Computed values

compound & space group & case & method & remark & result \\
\hline
tetragonal Pt$_{6}$HfY & P4/mmm, No. 123 & - & AM05 & - & mean density of states in a window of roughly ±0.4 eV centred on E$_{F}$ 0.512 states/eV per atom \\
orthorhombic Al$_{3}$Ni$_{2}$Co$_{6}$Rh & Fmmm, No. 69 & neutral Al on the Co site (Al$_{Co}$) (next to 4 Al, 4 Co, 2 Ni and 2 Rh), 36-atom host supercell & r²SCAN & doubtful: the cells may differ in a second way, such as a distortion that only some of them made, so their differences needn't come from the stated change & mean density of states in a window of roughly ±0.4 eV centred on E$_{F}$ 0.690 states/eV per atom; spin polarisation in the vicinity of the Fermi level -49.64 % \\
Ta11Ru & C2/m & neutral O interstitial, 24-atom cell & PBEsol & - & mean density of states in a window of roughly ±0.4 eV centred on E$_{F}$ 0.861 states/eV per atom \\
Rh8PbGe5Si2 & Pm & far pair & r²SCAN & - & mean density of states in a window of roughly ±0.4 eV centred on E$_{F}$ 0.433 states/eV per atom; pair interaction energy (negative = attractive) -0.114 eV \\
tetragonal Ga$_{5}$IrU & P4/mmm, No. 123 & Al substitutional on Ga (Al$_{Ga}$) (12-fold site), 1-in-20 replacement & PBEsol & - & mean density of states in a window of roughly ±0.4 eV centred on E$_{F}$ 0.834 states/eV per atom \\
trigonal Sn$_{6}$Au$_{2}$NiPd$_{6}$ & P3m1, No. 156 & Ga substitutional on Sn (Ga$_{Sn}$) (site 4 of 6), 1-in-18 replacement & r²SCAN & - & mean density of states in a window of roughly ±0.4 eV centred on E$_{F}$ 0.382 states/eV per atom \\
cubic Ga$_{6}$IrRuBa$_{2}$ & Fm$\bar{3}$m, No. 225 & - & MS0 & - & mean density of states in a window of roughly ±0.4 eV centred on E$_{F}$ 0.359 states/eV per atom \\
SrCaF2 & R-3m & O substituting for F, 25% O & r²SCAN & doubtful: the average over energy may be far from the value at the Fermi level itself, and can even change the other way & mean density of states in a window of roughly ±0.4 eV centred on E$_{F}$ 0.248 states/eV per atom \\
Ta2NbIn2Se6 & C2 & Hf substituting for Ta, 1 in 6 & r2SCAN+rVV10 & - & mean density of states in a window of roughly ±0.4 eV centred on E$_{F}$ 0.325 states/eV per atom \\
monoclinic WP$_{2}$ & - & Sb substitutional on P (Sb$_{P}$) (6-fold site), 1-in-24 replacement & r2SCAN+rVV10 & - & mean density of states in a window of roughly ±0.4 eV centred on E$_{F}$ 0.310 states/eV per atom \\
LaPdIn4 & P21/m & - & r²SCAN & - & mean density of states in a window of roughly ±0.4 eV centred on E$_{F}$ 0.348 states/eV per atom \\
orthorhombic CrSnAgSe$_{3}$ & Cmcm, No. 63 & - & r²SCAN & - & mean density of states in a window of roughly ±0.4 eV centred on E$_{F}$ 0.198 states/eV per atom; spin polarisation in the vicinity of the Fermi level 66.33 %; maximum site-projected spin moment 3.076 μB \\
tetragonal NiHf$_{2}$Si$_{2}$ & P4/mbm, No. 127 & neutral missing Ni atom (v$_{Ni}$), 30-atom host supercell & HSE06 & - & mean density of states in a window of roughly ±0.4 eV centred on E$_{F}$ 0.281 states/eV per atom \\
tetragonal AlPt$_{5}$Si & P4/mmm, No. 123 & neutral Pt on the Al site (Pt$_{Al}$), 28-atom host supercell & TM & - & mean density of states in a window of roughly ±0.4 eV centred on E$_{F}$ 0.573 states/eV per atom \\
trigonal Mo$_{5}$WTa$_{2}$N$_{8}$ & P3m1, No. 156 & vanadium substitutional on Mo (site 4 of 5), 6.67% V doping & r²SCAN & - & mean density of states in a window of roughly ±0.4 eV centred on E$_{F}$ 0.341 states/eV per atom \\
monoclinic Au$_{2}$Sr$_{2}$Ge$_{3}$ & P2$_{1}$/m, No. 11 & neutral missing Ge atom (v$_{Ge}$) (3-fold site), 28-atom host supercell & HSE06 & - & mean density of states in a window of roughly ±0.4 eV centred on E$_{F}$ 0.303 states/eV per atom \\
monoclinic PdCaAs$_{2}$ & P2$_{1}$/m, No. 11 & P substitutional on As (P$_{As}$) (4-fold site), 1-in-16 replacement & optB88-vdW & - & mean density of states in a window of roughly ±0.4 eV centred on E$_{F}$ 0.347 states/eV per atom \\
Mg2Rh & Cmcm & - & HSE06 & - & mean density of states in a window of roughly ±0.4 eV centred on E$_{F}$ 0.234 states/eV per atom \\
rhombohedral Pt$_{3}$Ti$_{4}$ & R$\bar{3}$, No. 148 & neutral missing Ti atom (v$_{Ti}$) (site 2 of 3), 28-atom host supercell & r²SCAN & - & mean density of states in a window of roughly ±0.4 eV centred on E$_{F}$ 0.903 states/eV per atom \\
triclinic Y$_{2}$C$_{2}$Se & P$\bar{1}$, No. 2 & Ta substitutional on Y (Ta$_{Y}$), 1-in-12 replacement & r2SCAN-L & - & mean density of states in a window of roughly ±0.4 eV centred on E$_{F}$ 0.312 states/eV per atom \\
ScRh3B4 & P63/m & - & HSE06 & - & mean density of states in a window of roughly ±0.4 eV centred on E$_{F}$ 0.131 states/eV per atom \\
rhombohedral Ti$_{3}$WZrC$_{5}$ & R3m, No. 160 & neutral W on the Zr site (W$_{Zr}$), 40-atom host supercell & HSE06 & - & mean density of states in a window of roughly ±0.4 eV centred on E$_{F}$ 0.220 states/eV per atom \\
monoclinic In$_{3}$Sr$_{2}$ & C2/m, No. 12 & - & HSE06 & - & mean density of states in a window of roughly ±0.4 eV centred on E$_{F}$ 0.595 states/eV per atom \\
hexagonal Cu$_{3}$Mg$_{2}$Ge & P6$_{3}$/mmc, No. 194 & - & HSEsol & - & mean density of states in a window of roughly ±0.4 eV centred on E$_{F}$ 0.164 states/eV per atom \\
Y4IrIn & F-43m & Co substituting for Ir, 1 in 4 & r2SCAN+rVV10 & - & mean density of states in a window of roughly ±0.4 eV centred on E$_{F}$ 0.772 states/eV per atom \\
cubic ZnSc$_{3}$O & Pm$\bar{3}$m, No. 221 & F substitutional on O (F$_{O}$), 1-in-7 replacement & LDA & - & mean density of states in a window of roughly ±0.4 eV centred on E$_{F}$ 0.527 states/eV per atom \\
orthorhombic Sn$_{3}$In$_{5}$Au$_{4}$ & Fmm2, No. 42 & neutral missing Au atom (v$_{Au}$), 24-atom host supercell & r²SCAN & doubtful & mean density of states in a window of roughly ±0.4 eV centred on E$_{F}$ 0.335 states/eV per atom \\
tetragonal SnCdPb$_{2}$Te$_{4}$ & P4mm, No. 99 & neutral Sn on the Pb site (Sn$_{Pb}$) (site 2 of 2), 32-atom host supercell & r2SCAN+SOC & - & mean density of states in a window of roughly ±0.4 eV centred on E$_{F}$ 0.138 states/eV per atom \\
trigonal Zr$_{2}$N$_{2}$Te & P$\bar{3}$m1, No. 164 & neutral missing N atom (v$_{N}$), 30-atom host supercell & r²SCAN & - & mean density of states in a window of roughly ±0.4 eV centred on E$_{F}$ 0.185 states/eV per atom \\
trigonal Au$_{6}$GeBi$_{2}$ & P$\bar{3}$, No. 147 & Mg substitutional on Bi (Mg$_{Bi}$), 1-in-6 replacement & PBEsol & - & mean density of states in a window of roughly ±0.4 eV centred on E$_{F}$ 0.337 states/eV per atom \\
V6CrGa & Pm-3 & - & PBEsol & - & mean density of states in a window of roughly ±0.4 eV centred on E$_{F}$ 1.040 states/eV per atom \\
tetragonal Sn$_{2}$ZnPt$_{9}$ & P4/mmm, No. 123 & Bi substitutional on Sn (Bi$_{Sn}$), 1-in-8 replacement & HSE06 & - & mean density of states in a window of roughly ±0.4 eV centred on E$_{F}$ 0.406 states/eV per atom \\